First-principles data

a shorted capacitor of polar (Pca21) Hf0.5Zr0.5O2 (001) between RuAl(110) electrodes, 8 cation planes thick, ordered alloy, CsCl-type RuAl strained to fit the film, abrupt single-domain model, polarization counted from cubic fluorite, with 1 O added for each outermost cation at its top interface, polarized away from the top interface, planes counted from the interface that the polarization points away from
functional: r²SCAN+rVV10
remark: not checked against measurements; an electrode reconstructed
average Bader charge of the cations in cation plane 7: 2.66 e
average Bader charge of the cations in cation plane 8: 2.34 e

a shorted capacitor of tetragonal (P4mm) KNbO3 (001) between Fe(001) electrodes, 17 cation planes thick, ending in NbO2, bcc Fe strained to fit the film, abrupt single-domain model, planes counted from the interface that the polarization points away from
functional: r²SCAN+rVV10
remark: not checked against measurements
average Bader charge of the cations in cation plane 7: 2.87 e
average Bader charge of the cations in cation plane 8: 0.83 e
average Bader charge of the cations in cation plane 9: 2.87 e
average Bader charge of the cations in cation plane 10: 0.83 e
average Bader charge of the cations in cation plane 11: 2.87 e
average Bader charge of the cations in cation plane 12: 0.83 e

a shorted capacitor of polar (Pca21) Hf0.5Zr0.5O2 (001) between Ta-ended TaN(111) electrodes, 8 cation planes thick, ordered alloy, rock-salt TaN strained to fit the film, abrupt single-domain model, polarization counted from cubic fluorite, with 1/2 O removed for each outermost cation at its top interface, polarized away from the top interface, planes counted from the interface that the polarization points away from
functional: r²SCAN+rVV10
remark: not checked against measurements; an electrode reconstructed
average Bader charge of the cations in cation plane 7: 2.66 e
average Bader charge of the cations in cation plane 8: 2.17 e

a shorted capacitor of polar (Pca21) Hf0.5Zr0.5O2 (001) between Ti-ended TiN(111) electrodes, 8 cation planes thick, ordered alloy, rock-salt TiN strained to fit the film, abrupt single-domain model, polarization counted from cubic fluorite, with Y in place of all the outermost cations and 1/2 O removed for each outermost cation at its top interface, polarized away from the top interface, planes counted from the interface that the polarization points away from
functional: r²SCAN+rVV10
remark: not checked against measurements; the film became distorted at an interface
average Bader charge of the cations in cation plane 7: 2.54 e
average Bader charge of the cations in cation plane 8: 1.99 e

CoSi2(001)/Pca2_1-Hf0.5Zr0.5O2(001)/CoSi2(001) junction in short circuit with Si termination of both electrodes, 8 cation planes thick, ordered alloy, fluorite-type CoSi2 strained to fit the film, abrupt single-domain model, polarization counted from cubic fluorite, with 1/2 F added for each outermost cation at its top interface, polarized away from the top interface, planes counted from the interface that the polarization points away from
functional: r²SCAN+rVV10
remark: not checked against measurements; the electrode is strained by up to 5.1%; an electrode reconstructed
average Bader charge of the cations in cation plane 7: 2.66 e
average Bader charge of the cations in cation plane 8: 2.31 e

a shorted capacitor of polar (Pca21) Hf0.5Zr0.5O2 (001) between Zr-ended ZrB2(0001) electrodes, 8 cation planes thick, ordered alloy, AlB2-type ZrB2 strained to fit the film, abrupt single-domain model, polarization counted from cubic fluorite, polarized from bottom to top, with one O moved from the film's outermost layer into the electrode at the top interface, one per 79 Å², neutral cell, planes counted from the interface that the polarization points away from
functional: r²SCAN+rVV10
remark: not checked against measurements; the moved atom left the layer that it was put in; the film became distorted at an interface
average Bader charge of the cations in cation plane 7: 2.40 e
average Bader charge of the cations in cation plane 8: 1.95 e